Calculated properties

Formula & Symmetry & System & Functional & Remark & Result & measured \\
\hline
tetragonal CuO & I4/m & (100) facet, 3.4 Å thick film & hybrid DFT (HSE06) & doubtful & vacuum work function 4.97 eV & CuO (C2/c): work function 5.34 eV (photoelectric threshold of semiconductor, surface possibly not fully clean) \\
orthorhombic KB$_{2}$TaO$_{6}$ & Pmn2$_{1}$ & neutral missing potassium atom, supercell size: 40 atoms & DFT-PBEsol & - & net magnetic moment of the simulation cell (spin only) 0.999 μB; highest spin moment of any atom 0.116 μB & - \\